- dissociation of adsorbed Al(CH3)3 to adsorbed Al(CH3)2 and CH3 on the Mo(110) surface with (CH3)3CN preadsorbed at a coverage of 2.9 nm⁻², lateral cell area: 1.75 nm²: rev-vdW-DF2 TS Al···C distance (bond cleavage) 2.25 Å, ν‡ (magnitude of the imaginary frequency, fixed slab) 148 1/cm, transition-state net Bader charge of the adsorbate -0.27 e, ΔE_ZPE‡ for the forward reaction -0.03 eV
- GaN(10-10), with one F on each top Ga and one H on each top N, Cl atom (in Cl2MoO2; bonded to Mo; one of 2 alike) of reacted MoO2Cl2 (turned into Cl2FMoO2 (with F from the slab, on F and Ga)), coverage = 1.01/nm2: HSE06 ΔSCF on r2SCAN+rVV10 geometries (remark: its lab check passed, but had no case like this; other products may be lower) BE(Cl 2p3/2) relative to E_vac of the surface prior to adsorption (single-line experimental calibration) 204.64 eV
- TaN [P-6m2], I_i migration, ground state I_N with the N atom pushed out, fast direction lying in (001), p(HI) = p(H2) = 1 bar, infinite dilution, compound formation suppressed: RPBE + harmonic transition-state theory on rescaled r2SCAN geometries and vibrations (remark: not checked against measurements; the small cell strains the interstitial, raising its energy; the small cell strains the saddle, raising its energy; one saddle of the network is mostly a move of host atoms, with an assumed prefactor; a lower path may have been missed) log10 P (permeability in atoms/m/s, T = 100 °C) -263.1, log10 P (permeability in atoms/m/s, T = 400 °C) -138.5, log10 P (permeability in atoms/m/s, T = 800 °C) -80.6
- additional S atom in a-TiSi, averaged over cells, excluding ZPE: PBEsol on rescaled r2SCAN geometries (remark: not checked against measurements; a site's energy may be too low, if the glass itself settled; a most stable site has a host atom moved to another place, and a lower one may have been missed; one hop may have a higher saddle; an unconverged hop may be higher; for H in metallic glasses such barriers are mostly above the measured ones; a learned potential made the glass) diffusion barrier 2.80 eV
- first transition state in the aqueous cleavage of the Sn-O bond of Sn(CH3)2(OH)-OSn(OH)2CH3 (a cluster model of a tin-oxo resist) by H2O2 (keeping its O-O bond), 3 further explicit waters, etchant at 1 mol/L, a path on which the metal first binds the new group; at this point: Sn-O forms and H transfer: ωB97M-V/SMD//B3LYP-D4 Wiberg index of the scissile Sn–O bond to the leaving group 0.44, q_IAO(central Sn) 1.72 e, charge of the departing O atom in the intrinsic atomic orbital basis -0.85 e, Sn-O WBO (bond being formed) 0.24
- clean (110) surface of GaAs, F atom (bonded to As of the surface) of reacted ClF3 (split into Cl (on As), F (on As) and 2 × F (on Ga)), coverage = 0.74/nm2: PBEsol ΔSCF on r2SCAN+rVV10 geometries (remark: not checked against measurements; other products may be lower) core-level F 1s binding-energy shift relative to F bonded to Cl in gaseous ClF3, a mean over 3 such atoms -3.95 eV
- solid Ni(C10H20N3S2)2 (C10H20N3S2 has SMILES CCN(CC)C(=S)N=C([S-])N(CC)CC), molecular solid, space group: P-1, formula units per primitive cell: 2: rev-vdW-DF2 (remark: this method missed its lab check on differences between like compounds; melting and decomposition are ignored; this method overstates metal-organics' vapor pressures, on average over tenfold; a very soft mode may overstate the entropy and pressure; this functional's sublimation energies depend on the pseudopotentials) log10 of the vapor pressure in Pa at 275 °C 0.4
- α-AlF3(01-12) at its sixfold site, reaction Al* + 3 F* + 3 Ga(NMe2)3(g) → Al vacancy + Al(NMe2)3(g) + 3 GaF(NMe2)2(g) at a top Al atom (originally bonded to 6 F), 1.92 nm² cell: r2SCAN+rVV10 (remark: this method missed its lab check on which materials etch) energy of the overall reaction per atom removed 6.73 eV
- elementary step Ru(dmbd)(CO)3* → Ru(CH3C(CH2)C(CH2)CH2)(CO)3* + H* on CO-precovered Ru(10-15) (5.9 CO/nm²), 1.69 nm² cell, dmbd: 2,3-dimethylbutadiene: rev-vdW-DF2 (remark: this method missed its lab check on clean surfaces' barriers; any barrier to entering the layer is left out) transition-state energy relative to the gas-phase reactant -4.03 eV
- clean AlSb(110), neutral Si atom on Sb's site, 1.61 nm² cell: HSE06-D3(BJ)//r2SCAN+rVV10 (remark: r2SCAN+rVV10 missed its lab check; its electronic state is in doubt) segregation energy from the sixth atomic layer to the top atomic layer, negative if favourable -0.29 eV, E_seg (layer 6 → layer 2), negative if favorable -0.14 eV, segregation energy from the sixth atomic layer to the third atomic layer, negative if favourable 0.02 eV, segregation energy to the 4th atomic layer from the 6th (negative = energetically favored) -0.04 eV
- hydroxyl-terminated α-Al2O3(0001) (15.3 μ-OH/nm²), band of the antisymmetric C-H stretch of CH2 bonded to C and Si (mixed with the antisymmetric C-H stretch of CH3 bonded to C; one mode per cell) at the reacting site after the step O-H* + Si(nPr)Cl3 → O-Si(nPr)Cl2* + HCl, A_cell = 1.4 nm²: rev-vdW-DF2 (remark: such values missed their lab check in r2SCAN+rVV10; the product may have lower forms) harmonic frequency 2993 1/cm
- gas-phase dissociative electron attachment e⁻ + VH(vinyl)3 → V(vinyl)3 + H⁻: CCSD(T)//ωB97X-D3(BJ) (remark: not checked against measurements; some of this molecule's thresholds have a large triples correction) 0 K thermochemical threshold energy 1.39 eV
- zincblende BN, complex formed by substitutional C on the N site and H at an interstitial site (C_N–H_i), charge -1, spin 1/2, about Cs symmetry, nucleus: N with 1 H at 1.04 Å and 3 B at 1.53 Å, 2.38 Å from the atom with the most spin: r2SCAN on HSE06 geometries (remark: this charge is never the stable one; in a test radical the isotropic part was over 25% off the all-electron value) isotropic part of the nitrogen-14 hyperfine tensor 38.3 MHz, ¹⁴N anisotropic hyperfine constant b (A∥ = a + 2b) 3.61 MHz
- Mg/W co-doped tetragonal ZrO2 (P42/nmc) with 3.12% Mg and 3.12% W on the cation sites, stress-free, Zr30MgWO64 SQS supercell, one configuration: HSE06 on r2SCAN+rVV10 geometries (remark: not checked against measurements) highest occupied state relative to that of the ferroelectric Pca2_1 phase (anion alignment) -0.20 eV, CBO with respect to the polar Pca21 phase, aligned at the anions 0.39 eV
- reaction SiH2Cl2* → SiH2Cl* + Cl* on Si-terminated MnP-type RhSi(011) (axes b < a < c) precovered with 4.4 CH2CHCH2 per nm², lateral cell area: 1.58 nm²: r2SCAN+rVV10//rev-vdW-DF2 (remark: not checked against measurements; the layer rearranges into a higher form than its reference, and a lower one may exist) reaction energy with each species adsorbed separately -0.19 eV
- hydroxylated α-cristobalite SiO2(101) (single silanols, 4.9 OH/nm²), C atom (in CH5O3Si; bonded to 3 H and Si) of the adsorbed product of the step O-SiH2Me* + O3 → O-SiHMe(OOOH)* (earlier: SiH3Me binds at O-H and loses H as H2), coverage = 0.61/nm2: HSE06 ΔSCF on r2SCAN+rVV10 geometries (remark: its lab check passed, but had no case like this; the product may have lower forms) BE(C 1s) relative to E_vac of the surface prior to adsorption (single-line experimental calibration) 289.93 eV
- polar orthorhombic (Pca21) Hf0.5Zr0.5O2 with Be on 3.12% of the cation sites and compensating vacancies on 1.56% of the O sites, (111)-oriented film at +2% biaxial strain, single Zr16Hf15BeO63 special quasirandom structure, lowest unconstrained polarization-switching path found for 32 formula units: HSE06 on r2SCAN+rVV10 geometries (remark: not checked against measurements; the saddle is unconfirmed) switching barrier Eb 20.3 meV per formula unit
- AlTiN2 [I41/amd], bound Br–vacancy pair, with the vacancy on the N site,, Br with 3 Al + 3 Ti + 10 N neighbours: r2SCAN+rVV10 on rescaled r2SCAN geometries (remark: not checked against measurements; the small cell strains the interstitial, raising its energy) ZPE-uncorrected E_bind(Br_i–vacancy) with attraction taken as positive 6.30 eV, Eb(Br–vacancy) for interstitial Br (positive = bound, incl. r²SCAN ZPE) 6.30 eV
- Cu [Fm-3m], ordered alloy with Li on 1 of 16 Cu sites, neutral Cu15Li cell of symmetry Im-3m, in tension along [110], other stresses relaxed: r2SCAN ε_trans along [001] at ε_axial = +1% -0.8 %, ε_trans along [001] at ε_axial = +2.5% -2.2 %, ε_trans along [001] at ε_axial = +5% -4.5 %, ε_trans along [001] at ε_axial = +6.2% -5.8 %, ε_trans along [001] at ε_axial = +7.5% -7.2 %, ε_trans along [001] at ε_axial = +8.1% -7.9 %
- a-Ga2O3, O atom (bonded to 3 Ga; 3.02 Å from the defect) at interstitial H (charge -1; as H on metal; nearest metals Ga at 1.6 Å, Ga at 1.8 Å, Ga at 3.3 Å, Ga at 3.3 Å and Ga at 3.4 Å): HSE06 on r2SCAN geometries (remark: such values missed their lab check; a learned potential made the glass; usually not the lowest form at this charge) ¹⁷O quadrupolar coupling constant C_Q 5.77 MHz
- Ta2C [P-3m1], vacancy-mediated Y diffusion, Ta-site substitutional–vacancy pair, vacancy also on the Ta site: PBEsol on r2SCAN geometries (remark: not checked against measurements) binding energy of the solute–vacancy pair (positive values mean binding) 1.22 eV
- 4H-SiC, complex formed by substitutional vanadium on the Si site and H at an interstitial site, 4H polytype, silicon k site, +1 charge state, spin-1/2, approximate point group C1: PBEsol on HSE06 geometries net spin magnetization summed over all C sites 0.09 electrons, net spin magnetization summed over all H sites 0.03 electrons, net spin magnetization summed over all Si sites 0.08 electrons, net spin magnetization summed over all V sites 0.80 electrons
- bromellite (BeO), complex formed by substitutional B on the Be site and substitutional F on the O site (B_Be–F_O), most stable configuration of each charge state: DD-r2SCAN (remark: not checked against measurements) relaxation volume ΔV_rel of the -1 charge state, Fermi energy at the valence band edge 10.4 Å^3, relaxation volume in charge state -1 with the Fermi level at the conduction band minimum 2.3 Å^3, dE_f/dε_∥ ((001) biaxial strain, tension positive, charge state -1, EF = E_VBM) -351 meV/%, dE_f/dε for uniaxial stress ∥ [100] (ε > 0 in tension, q = -1, EF = E_VBM, min. over orientations) -153 meV/%, formation energy change per unit tensile strain under [100] uniaxial stress, highest value over orientations, q = -1, EF at the valence band maximum -95 meV/%
- Ba-Ta co-doped m-Hf0.5Zr0.5O2 (P21/c), 3.12 cat% Ba and 6.25 cat% Ta, stress-free, Zr15Hf14Ta2BaO64 SQS supercell, one configuration: r2SCAN+rVV10 (remark: not checked against measurements) energy relative to the polar o-phase (Pca2_1) -32.0 meV per formula unit
- hydrogenated amorphous silicon, with 10% H (modelled as H12Si108), reaction Si-Si + H2S → Si-SH + H-Si of one molecule with one Si-Si bond, at one 2.41 Å bond picked as typical, with the attacked Si bonded to 4 Si, and the leaving Si to 4 Si at angles of 90°, 107° and 118° to the bond, at the transition state: r2SCAN+rVV10 (remark: a learned potential made the glass) imaginary-mode wavenumber with the rest of the host held rigid 664 1/cm, Si···Si separation between the attacked centre and the departing atom 2.92 Å, Si–S_mol distance at the attacked Si 2.29 Å, S–H distance (S from the molecule, H the transferred atom) 1.51 Å, distance between the leaving Si and the transferred H 1.91 Å
- rupture of the Si–O linkage of Si(OSiH3)(OH)F-OSiH3 (a molecular model of SiO2) on attack by HF together with HCl in water, with 3 extra water molecules treated explicitly, 1 mol L⁻¹ preassembled etchant, via an associative pathway: PBE0-D3(BJ)/SMD//B3LYP-D4 (remark: this method missed its lab check) free energy of the pre-reaction complex with respect to the isolated reactants at 25 °C 17.1 kJ mol⁻¹, relative Gibbs energy of TS1 (Si-F bond forming and H transfer, 25 °C, separated reactants taken as zero) 56.2 kJ mol⁻¹, relative Gibbs energy of intermediate 1 (adduct, 25 °C, separated reactants = 0) 45.6 kJ mol⁻¹, second-intermediate free energy referenced to the free reactants (adduct, 25 °C) 38.6 kJ mol⁻¹, free energy of the third transition state (Si-O bond breaking) with respect to the isolated reactants at 25 °C 45.1 kJ mol⁻¹, free energy of the product complex with respect to the isolated reactants at 25 °C 13.8 kJ mol⁻¹
- zircon-type HfSiO4, Mn at an interstitial site (Mn_i): HSE06 distance between Mn and its nearest neighbor O in the -2 charge state 1.96 Å, distance between Mn and its nearest neighbor O in the -3 charge state 2.01 Å
- solid Mg(tmeda)(hfac)2, molecular solid, space group: C2/c, formula units per primitive cell: 2: r2SCAN+rVV10//rev-vdW-DF2 (remark: the same calculation in rev-vdW-DF2 missed its lab check on differences between like compounds; melting and decomposition are ignored) log10 of the vapor pressure in Pa at 25 °C -4.9, log10 of the vapor pressure in Pa at 50 °C -3.1, log10 of the vapor pressure in Pa at 100 °C -0.2, log10 of the vapor pressure in Pa at 150 °C 2.0, sublimation point at 1 Torr 426 K
- surface reaction CH3OH* → CH2OH* + H* over Ir(111) in the presence of 3.1 adsorbed acac groups per nm², 1.61 nm² cell, acac: acetylacetonate: harmonic transition-state theory on rev-vdW-DF2 (remark: this method missed its lab check on clean surfaces' barriers; the layer has a lower arrangement that the search missed; the search may have missed a lower arrangement of the layer) log10(k1/s⁻¹), forward step, T = 200 °C -2.5, log10(k1/s⁻¹), forward step, T = 300 °C -0.3, log10(k1/s⁻¹), forward step, T = 400 °C 1.3, log10 of the reactive sticking probability at 300 °C, assuming no blocking by the layer -12.6
- bixbyite Sc2O3, complex formed by substitutional Zr on the Sc site and an O monovacancy (Zr_Sc–V_O), charge +1, on the Sc site with 6 O at 2.08 to 2.16 Å, atom: Zr with 5 O at 2.06 to 2.15 Å, part of the defect: r2SCAN QTAIM atomic charge of Zr in the ground state 1.73 e
- bare AlN(10-10), etch step CCl4(g) → CCl3 (on 2 Al) + Cl (on 1 Al), where the CCl3 is held only through its Cl, with no bond from its C to the surface (CCl4 breaking its C-Cl bond), 0.93 nm² cell: r2SCAN+rVV10 (remark: not checked against measurements) activation barrier relative to the adsorbed reactants 0.26 eV, TS energy relative to isolated reactants -0.70 eV
- AlRh [Pm-3m], vacancy-mediated Co diffusion, Al-site substitutional–vacancy pair, vacancy also on the Al site: r2SCAN (remark: not checked against measurements; activation energies built on it missed their lab check) barrier to long-range 3D migration 2.49 eV, highest saddle-point energy for solute jumps, relative to the most stable solute–vacancy pair 2.49 eV